Simulation summary

## Ga5As4Sb (space group I-4), Zn substituting for Ga (next to 4 As), 1 in 20
HSE06 results
remark: doubtful
substitution energy E$_{sub}$: 0.89 eV